Y3Rh2Ag in P4/mmm, +0.75% biaxial strain in the (001) plane | WC | atomic volume 20.7 Å³ per atom
tetragonal CsLiMgS$_2$ (cesium lithium magnesium sulfide) in I-4m2, no. 119 | LAK | reciprocal of the direction-averaged inverse hole effective mass 1.717 m₀
tetragonal Ag$_2$MgGeS$_4$ in P-42m, no. 111, in the unit cell of MgAg$_2$SnS$_4$ | MVS | calculated lowest direct band-gap energy E$_{dir}$ 1.397 eV
trigonal Ga$_3$NPSb in P3m1, no. 156, under 4 GPa pressure | r²SCAN (remark: without LO-TO splitting) | highest Γ-point phonon frequency 597 1/cm
trigonal Zr$_3$W$_2$AlC$_2$ (zirconium tungsten aluminum carbide) in P3m1, no. 156 | SCAN | formation energy -0.23 eV/atom
tetragonal V$_2$Ir$_3$Ga intermetallic in P4/mmm, no. 123 | r²SCAN | mass density 15.10 g/cm³ | average nearest-neighbor distance ⟨d$_{NN}$⟩ 2.635 Å | cell length a 2.789 Å | lattice constant c 10.58 Å | Ga-site bond length averaged over the 12 nearest neighbours 2.693 Å
monoclinic MgCd$_2$SeTe$_2$ in C2, no. 5 | r²SCAN | atomic volume 27.9 Å³ per atom
tetragonal Ta$_2$Pd intermetallic in P4/nmm, no. 129 | r²SCAN | ρλ along the c-axis 14.52 10⁻¹⁶ Ω m²